1. Bi2ScAlO6 [P-6m2]: DFT (LDA) hole mass (harmonic mean over directions) 1.414 m_e